Simulation summary

Calculations on the band of the C-C stretch of CH bonded to two C and Ru (mixed with the bend of CH bonded to two C and Ru; the higher in wavenumber of 2 such; 2 modes per cell) at the reacting site before the step O-Ru(C5H5)* + H2O + H2O → O-Ru(OH)* + CpH + H2O (earlier: RuCp2 binds at O-H and loses Cp as CpH) on α-cristobalite SiO2(101) with 4.9 single silanols per nm² (1.6 nm² cell) with GGA-PBEsol (remark: not checked against measurements; rough, from few k-points) yield an infrared intensity per cell, sum of the two in-plane polarizations of 2.0 km/mol.